Crystal & Symmetry & System & Method & Remark & Result \\
\hline
BaRhGe3 & I4mm, tetragonal & at the r2SCAN equilibrium geometry & LAK & - & average carrier speed at the Fermi level 6.58 ×10⁵ m/s \\
P in place of one Si atom 5.4 Å below the Si-terminated C49-TiSi2(021) surface & - & axes a < c < b & rev-vdW-DF2 & this method missed its lab check on pure metals; the real surface would probably be partly covered by its own adatoms & formation energy of substitutional P at the Si site relative to PH3(g) − 3/2 H2(g) and Si(s) -0.62 eV \\
Si–O bond cleavage in Si(OH)F2-OSiH3 (a cluster model of SiO2) by HF in aqueous solution & - & associative pathway, 3 additional explicit waters, etchant concentration 1 mol/L & B3LYP-D4/C-PCM & this method missed its lab check & Gibbs free energy rise ΔG (25 °C, between the two barrier-defining points of ωB97M-V) 37.7 kJ/mol \\
monoclinic ZrO2 & P21/c & Os on Zr's site, net spin 1 μB at charge -1 and 0 μB at charge -2 & HSE06 & such energies were too low in their lab check & vertical defect-to-conduction-band transition energy, initial charge -2 2.00 eV \\
GaMe3 adsorbed on 4H-SiC(0001), with one OH on each top Si atom & - & 1.02 intact molecules per nm² & ωB97M-V//r²SCAN+rVV10 & not checked against measurements; an idealized termination & adsorption energy, defined as E(adsorbate/surface) − E(surface) − E(free adsorbate) -0.61 eV \\
NiAl & Pm-3m & Ar on Ni's site & PBEsol & not checked against measurements & ΔE_f relative to the most stable Ar site (Ni-rich limit set by E_f = 0 for a native defect) 1.05 eV; ΔE_f relative to the most stable Ar site (Al-rich limit set by E_f = 0 for a native defect) 0.00 eV; formation energy above that of the most favorable Ar site, for chemical potentials at the middle of their allowed range 0.05 eV \\
amorphous In-Ga-Zn oxide (In:Ga:Zn = 2:3:1) & - & In atom (with a share of the trapped electrons; neighbours O at 2.32, 2.38 and 2.38 Å; nearest metal In at 3.21 Å; 2.25 Å from the defect) at an O vacancy holding one H (charge -1; as H on metal; the missing O was bonded to 2 In and 1 Ga; nearest metals Ga at 1.8 Å, In at 2.2 Å, In at 2.2 Å, Ga at 3.4 Å and In at 3.5 Å) & HSE06 ΔSCF on r²SCAN geometries & not checked against measurements; a learned potential made the glass; it may ionize in a larger cell; metals trap two of the electrons, and in HSE06 such forms are almost never as stable as charge +1; includes a lasting rearrangement of the glass; without the cell's charged background, about 0.2 eV higher per unit of positive charge & XPS chemical shift ΔE_b of the In 3d level relative to its mean in the defect-free film -0.77 eV \\
the gas-phase ion-pair formation e⁻ + BMe(OMe)2 → B(OMe)2⁺ + CH3⁻ + e⁻ & - & - & PBE0-D3(BJ)//ωB97X-D3(BJ) & not checked against measurements & thermodynamic energy threshold E_thr at 0 K 10.56 eV \\
gas-phase formation of SiCl3CH2CH3 and Zn(C2H5)Cl from SiCl4 and Zn(C2H5)2 via ligand exchange & - & - & ωB97X-D3(BJ) & - & Δ_rS(298 K, 1 bar) 9.9 J/(mol K); zero-point energy correction to the reaction enthalpy 4.0 kJ/mol \\
gas-phase reaction ZnEt2 + NH3 → ZnEt(NH2) + C2H6 & - & - & PBE0-D3(BJ) & not checked against measurements & enthalpy of reaction at 298 K -46.2 kJ/mol; ΔS_rxn at 298 K and 1 bar 7 J/(mol K) \\
F at the coincidence interface of Ir(111) with Ta-terminated WC-type TaN(0001) & - & one solute atom per 1.02 nm², matched at 16:13 surface cells, rotated by 13.9°, TaN strained by 2.7% and 2.7% & RPBE & not checked against measurements; an idealized interface, with no sites tried inside the TaN & energy change on moving the solute from a substitutional site in bulk Ir to the most stable segregation site -3.83 eV \\
amorphous TiO2 with 4.1 OH per 100 Å² of surface & - & MoO2Cl2 adsorbed on a full inhibitor layer of aniline (bound by aniline + OH* → C6H6N* + H2O; 2.7 per nm²), less one molecule per cell,, surface cell area 1.46 nm² & transition-state theory on optB88-vdW//r²SCAN+rVV10 & not checked against measurements; one patch of a glass that a learned potential made; with estimated vibrations & activation energy for molecular desorption from the Arrhenius equation at 400 °C 1.43 eV; log10[k_des,mol (s⁻¹)] at 250 °C 4.1; log10[k_des,mol (s⁻¹)] at 400 °C 7.2; log10[k_des,mol (s⁻¹)] at 550 °C 9.1 \\
surface reaction SiH2F* → SiHF* + H* on the Si-terminated MnP-type RhSi(011) surface (axes b < a < c) & - & - & harmonic transition-state theory on rev-vdW-DF2 & this method missed its lab check on barriers; the saddle is mainly another motion than the bond's breaking & log10 of the rate constant of the forward reaction in s⁻¹ at 200 °C 11.3; log10 of the rate constant of the forward reaction in s⁻¹ at 300 °C 11.6; log10 of the rate constant of the forward reaction in s⁻¹ at 400 °C 11.8; common logarithm of the rate constant of the back reaction in s⁻¹ per site, at 300 °C and unit coverages 9.9 \\
an O vacancy in a stack of amorphous HfO2 between Pt(111) electrodes & - & 3.5 Å from the electrode's outer plane at interface 1, in the amorphous HfO2, at a site bonded to 3 Hf, 9.9×10¹³ per cm² & r2SCAN & one site in one model; includes another atom's leaving its site; only its sign was checked against measurements & ΔΦ_B,n (> 0 when the effective work function increases) -0.43 eV \\
diffusion of the Al vacancy in bulk L12 Al3Sc & - & - & r2SCAN & not checked against measurements & barrier to migration 1.05 eV \\
interstitial fluorine in amorphous InGaZnO4 & - & site occupied as fluoride at defect charge -1, Zn cations 2.07, 2.10 and 2.11 Å from F, electron chemical potential at the CBM, ½F2 reference state & DD-PBE0 & a learned potential made the glass; not checked against measurements; one site in one model; includes a lasting rearrangement of the glass & defect formation energy E^f[X^q] for q = -1 -3.61 eV \\
polar orthorhombic (Pca21) ZrO2 with La on 3.12% of the cation sites and Ta on 3.12% of the cation sites & - & stress-free, one quasi-random Zr30LaTaO64 cell, uniform polarization reversal through the tetragonal structure & LDA & the same calculation in r2SCAN+rVV10 missed its lab check; real films switch at far lower fields & homogeneous-switching coercive field from the path's steepest slope, forward 10.0 MV/cm; intrinsic coercive field from max. dE/dP along the path, backward switching 10.2 MV/cm \\
amorphous In-Ga-Zn-O (In:Ga:Zn = 3:1:2) & - & O atom (bonded to 3 In and 1 Zn; 2.86 Å from the defect) at an O vacancy holding one H (charge +1; as H on metal; the missing O was bonded to 3 In and 1 Zn; nearest metals Zn at 1.8 Å, In at 2.1 Å, In at 2.5 Å, In at 2.6 Å and Zn at 3.6 Å) & HSE06 on r²SCAN geometries & such values missed their lab check; a learned potential made the glass & ¹⁷O C_Q 4.54 MHz \\
α-cristobalite SiO2(101) with 4.9 single silanols per nm² & - & C atom (in C5H9N2, which has no bond to the surface; bonded to H and 2 N) of reacted 1,3-dimethylimidazol-2-ylidene (turned into C5H9N2 (with H from the slab, with no bond to the surface)), coverage 0.61 per nm² & r²SCAN on r²SCAN+rVV10 geometries & other products may be lower & ground-state partial charge on C from Bader analysis 1.00 e; Bader charge of C with the core hole (hole charge included) -0.17 e; change in adsorbate Bader electron population from the ground state to the core-hole state (overestimates electron transfer) 0.10 \\
CuBe2 & Fd-3m, cubic & - & r2SCAN & not checked against measurements & Drude plasma frequency squared, (ħω_p,D)² 34.6 eV² \\
splitting of chemisorbed AlClF into adsorbed AlF and a chlorine adatom on Al-terminated RuAl(100) & - & - & RPBE//rev-vdW-DF2 & - & reaction barrier measured from the adsorbed reactant 0.36 eV \\
STHs (O-O peroxide defect, q = +2) in a-In-Ga-O (In/Ga = 3/1) & - & in the few-Å vicinity of a VBM O atom, initially threefold coordinated by In (2.03, 2.05, 2.21 Å) & HSE06 & a learned potential made the glass; not checked against measurements, and a related check on crystals missed; a single hole may be bound too weakly; one site in one model; a lower form of another sort isn't counted & effective U of the defect -0.92 eV \\
the gas-phase ion-pair formation e⁻ + PhCOOH → C7H5O2⁺ (SMILES [O]C(=O)c1ccccc1) (rearranged) + H⁻ + e⁻ & - & parent molecule: benzoic acid & B2GP-PLYP-D3(BJ)//ωB97X-D3(BJ) & not checked against measurements & thermodynamic energy threshold E_thr at 0 K 11.42 eV \\
AlN(10-10) fully covered with Al–NH2 and N–H groups (one adsorbate per top-layer Al or N) & - & band of the antisymmetric Al-N stretch of NH bonded to three Al (mixed with the skeletal bend at NH bonded to three Al; one mode per cell) at the reacting site after the step N-H* + Hf(NEtMe)4 → N-Hf(NEtMe)3* + HNEtMe, 0.9 nm² surface cell & r²SCAN+rVV10 & noisy force constants; the product may have lower forms & Cartesian IFC between the bonded atoms in the bond direction 9.6 eV/Å²; assigned motion's contribution to the vibrational band 47 % \\
polar orthorhombic (Pca21) HfO2 with Y on 12.5% of the cation sites and compensating vacancies on 3.12% of the O sites & - & stress-free, one quasi-random Hf28Y4O62 cell, uniform polarization reversal with oxygen crossing the cation planes, through Pbcm & HSE06 on r²SCAN+rVV10 geometries & - & theoretical E_gap (at the transition state) 4.89 eV \\
bare Ru(0001) & - & O atom (bonded to C, and to 2 Ru of the surface) of intact adsorbed benzaldehyde, coverage 0.99 per nm² & RPBE ΔSCF on r²SCAN+rVV10 geometries & not checked against measurements & core-level O 1s binding-energy shift (relative to O bonded to C in gaseous benzaldehyde, after adding the adsorbate-free surface's work function) -1.89 eV \\
freestanding HfO2 membrane with (100) faces and 6 cation layers, derived from the monoclinic P21/c polymorph & - & adsorbate density 1 NH3/27 Å² on each face & one-shot HSE06 on r²SCAN+rVV10 orbitals and geometries & not checked against measurements; sensitive to the arrangement of H; the k-mesh can miss a band edge & mean IE of the two faces 6.19 eV; E_vac − E_CBM averaged over both faces 0.85 eV; theoretical E_gap (counting any surface states) 5.33 eV \\
gaseous ZnMe(SiCl3) & - & name: methyl(trichlorosilyl)zinc & ωB97M-V without VV10//ωB97X-D3(BJ) & - & μ 2.65 D \\
aqueous reaction with reactants Si(NH2)(NHSiH3)3 and H2O and products SiH3(NH2) and Si(OH)(NH2)(NHSiH3)2 & - & undissociated solutes at 1 mol L⁻¹ in pure water, no explicit solvent molecules & ωB97M-V/C-PCM//B3LYP-D4 & checked against only a few measurements & free energy of reaction ΔG_r (T = 25 °C) -44.3 kJ/mol \\
dissociative electron attachment to gas-phase Rh(SiH3)(CO)2 forming SiH3⁻ and Rh(CO)2 & - & - & PBE0-D3(BJ)//ωB97X-D3(BJ) & not checked against measurements & thermodynamic energy threshold E_thr at 0 K 1.47 eV \\
intermediate in the gas-phase exchange of ligands between ScCl3 and AlH3 to give ScHCl2 and AlH2Cl & - & singlet state, after bond formation but before bond cleavage & ωB97X-D3(BJ) & - & ΔS(298 K, 1 bar) relative to separated reactants -138.2 J/(mol K); length of the additional Sc-Al bond between the two reactants 3.02 Å; Sc-Al Mayer bond order (extra bond between the reactants) 0.21; Hirshfeld partial charge summed over the first reactant's atoms 0.03 e \\
clean Mo(110) surface & - & surface Mo atom (bonded to H and 10 Mo; level with the adsorbate-free surface's top heavy atom) beside reacted SiH2 (split into SiH (on Mo) and H (on Mo)), adsorbed at an areal density of 0.89/nm² & r²SCAN ΔSCF on r²SCAN+rVV10 geometries & its lab check passed, but had no case like this; other products may be lower & binding energy E_b of the molybdenum 3d5/2 level with respect to the Fermi energy after calibration to one experimental line 227.72 eV; Mo 3d5/2 chemical shift referenced to the substrate's own Mo 3d5/2 line -0.17 eV; Mo 3d5/2 core-level shift excluding final-state screening, relative to the same line of the substrate -0.06 eV; final-state contribution to the Mo 3d5/2 core-level shift relative to the substrate peak -0.11 eV \\